Ni2Al2Si (11-20) surface (No. 156)
functional: DFT (r2SCAN)
adsorption energy of whole H2 in r2SCAN: -0.12 eV

RbLiWO4 (No. 82)
functional: hybrid DFT (HSE06)
computed least direct gap: 6.50 eV

ScOsSi (P4/nmm)
functional: DFT (r2SCAN)
volume: 17.5 Å³ per atom

Au/GaAs(110) interface with an interlayer of 3 atomic layers of BeTe
functional: LDA
electron barrier: 1.21 eV
log10 of the density of mid-gap states: 13.61 per eV and cm²
work of separation: 1.57 J/m²

SrCa2Pt (No. 62)
functional: DFT (r2SCAN)
formation energy: -0.59 eV per atom

Ca2BiI (No. 12)
functional: hybrid DFT (HSE06)
computed band gap: 1.58 eV

TaAs (No. 109)
functional: r2SCAN+rVV10
density: 12.35 g/cm³
energy above competing phases: -65 meV/atom
cohesive energy: 6.36 eV/atom
states at Fermi level: 0.04 per eV per atom

Ba4Pd3As3 (No. 38)
functional: DFT (r2SCAN)
density: 6.39 g/cm³
cohesive energy: 3.96 eV/atom
states at Fermi level: 0.322 per eV per atom